## molecular O₂ at an interstitial site in a-Ga-Zn-O (Ga:Zn atomic ratio 2:1), n-type limit with EF at the CBM, vs. O₂ gas
r2SCAN meta-GGA results
remark: a learned potential made the glass; not checked against measurements, and a related check on crystals missed; without dispersion
SD of E_f over sites next to voids (q = 0): 0.27 eV
SD of E_f over sites next to voids (q = -1): 0.31 eV
SD of E_f over sites next to voids (q = -2): 0.48 eV

## molecular O₂ at an interstitial site in a-Ga-Zn-O (Ga:Zn atomic ratio 1:1), n-type limit with EF at the CBM, vs. O₂ gas
r2SCAN meta-GGA results
remark: a learned potential made the glass; not checked against measurements, and a related check on crystals missed; without dispersion
SD of E_f over sites next to voids (q = 0): 0.27 eV
SD of E_f over sites next to voids (q = -1): 0.41 eV
SD of E_f over sites next to voids (q = -2): 0.28 eV

## water molecule added to amorphous indium–zinc oxide (In:Zn = 2:1), either intact or as two hydroxyl groups, Fermi level at EC, referenced to water vapour
r2SCAN meta-GGA results
remark: a learned potential made the glass; not checked against measurements, and a related check on crystals missed; without dispersion
σ(E_f) over sites next to voids, two-hydroxyl form, q = 0: 0.51 eV
σ of the formation energy of the intact molecule over sites adjacent to voids (charge 0): 0.30 eV

## O₂ molecule at an interstitial site in amorphous InGaZnO with an In:Ga:Zn ratio of 1:1:2, n-type limit with EF at the CBM, vs. O₂ gas
r2SCAN meta-GGA results
remark: a learned potential made the glass; not checked against measurements, and a related check on crystals missed; without dispersion
SD of E_f over sites next to voids (q = -2): 0.56 eV